Computed values

According to BEEF-vdW, the Ag_Pd defect (4-fold site) in BiPd7As2 (#69) (1 of 21 replaced) (remark: doubtful: the cells may differ in a second way, such as a distortion that only some of them made, so their differences needn't come from the stated change) has an electronic DOS in a window of about ±0.4 eV centered on the Fermi energy of 0.513 states/eV per atom.
At the r²SCAN level, Sr2PtCuAl4 (Pm) shows an electronic DOS in a window of about ±0.4 eV centered on the Fermi energy of 0.411 states/eV per atom.
At the EV93 level, Ga3InTi2Dy (#42) shows an electronic DOS in a window of about ±0.4 eV centered on the Fermi energy of 1.199 states/eV per atom, a spin polarisation of the electronic states near the Fermi level of -30.91 % and a maximum atom-resolved spin moment of 4.640 Bohr magnetons.
At the r²SCAN level, the P_N defect in SnSc3N2 (#194) (1 of 12 replaced) shows an electronic DOS in a window of about ±0.4 eV centered on the Fermi energy of 0.248 states/eV per atom.
At the SG4 level, Ba2Pd4Zn3Ga (P-4m2) shows an electronic DOS in a window of about ±0.4 eV centered on the Fermi energy of 0.453 states/eV per atom.
According to HSE12s, the Ir_Pt defect in PtNbSi (#62) (1 of 8 replaced) has an electronic DOS in a window of about ±0.4 eV centered on the Fermi energy of 0.408 states/eV per atom.
According to vdW-DF2, ZrAuAl2 (P4/mmm) has an electronic DOS in a window of about ±0.4 eV centered on the Fermi energy of 0.442 states/eV per atom.
According to rev-vdW-DF2, Ru2ScP2 (#139) has an electronic DOS in a window of about ±0.4 eV centered on the Fermi energy of 0.390 states/eV per atom.
At the GGA-PBEsol level, Mg substituting for In in Sc3Zn2In (P4/mmm) (11.1% Mg) shows an electronic DOS in a window of about ±0.4 eV centered on the Fermi energy of 0.761 states/eV per atom.
According to r²SCAN, NbAlCN (#156) has an electronic DOS in a window of about ±0.4 eV centered on the Fermi energy of 0.160 states/eV per atom.
At the HSE06 level, SnGaNi (#216) shows an electronic DOS in a window of about ±0.4 eV centered on the Fermi energy of 0.268 states/eV per atom.
At the GGA-PBEsol level, the Sb_Ag defect in hcp Ag (#194) (x_Sb = 3.12%) shows an electronic DOS in a window of about ±0.4 eV centered on the Fermi energy of 0.283 states/eV per atom.
At the LDA level, the neutral Va_P defect (site 2 of 2) in ZrSc5P6 (#12) (36-atom host supercell) shows an electronic DOS in a window of about ±0.4 eV centered on the Fermi energy of 0.305 states/eV per atom.
According to HISS, Ti6Cu4In3Pb3 (Amm2) has an electronic DOS in a window of about ±0.4 eV centered on the Fermi energy of 0.362 states/eV per atom.
At the GGA-PBEsol level, the neutral Va_Rh defect (next to 8 Rh and 4 Sn) in SnRh6W (#123) (32-atom host supercell) shows an electronic DOS in a window of about ±0.4 eV centered on the Fermi energy of 0.701 states/eV per atom.
At the r²SCAN level, the neutral H_i defect in Ga2In6Sr (#123) (36-atom host supercell) shows an electronic DOS in a window of about ±0.4 eV centered on the Fermi energy of 0.397 states/eV per atom.
According to HISS, Sn2InNi8 (#71) has an electronic DOS in a window of about ±0.4 eV centered on the Fermi energy of 0.462 states/eV per atom.
According to r²SCAN, the Ti_Nb defect in Pd9VNb2 (#123) (1 of 4 replaced) (remark: doubtful: the average over energy may be far from the value at the Fermi level itself, and can even change the other way) has an electronic DOS in a window of about ±0.4 eV centered on the Fermi energy of 0.593 states/eV per atom and a spin polarisation of the electronic states near the Fermi level of 37.79 %.
According to r²SCAN, As substituting for Ge in MgAu6Ge (P4/mmm) (1 in 4) has an electronic DOS in a window of about ±0.4 eV centered on the Fermi energy of 0.317 states/eV per atom.
According to HSE06, a neutral Zr-on-Co antisite in Zr3Co2In3 (P31m) (24-atom cell) has an electronic DOS in a window of about ±0.4 eV centered on the Fermi energy of 0.496 states/eV per atom.
According to vdW-DF-cx, Zn5Zr4Sc (#123) has an electronic DOS in a window of about ±0.4 eV centered on the Fermi energy of 0.685 states/eV per atom.
At the WC level, the neutral Au_Zr defect in Zn3AuNiRhZr3 (#143) (27-atom host supercell) shows an electronic DOS in a window of about ±0.4 eV centered on the Fermi energy of 0.631 states/eV per atom.
According to r²SCAN, the Na_Li defect in CuLi2As (#164) (1 of 36 replaced) has an electronic DOS in a window of about ±0.4 eV centered on the Fermi energy of 0.061 states/eV per atom.
At the r²SCAN+rVV10 level, Sb3Se2 (#166) shows an electronic DOS in a window of about ±0.4 eV centered on the Fermi energy of 0.492 states/eV per atom.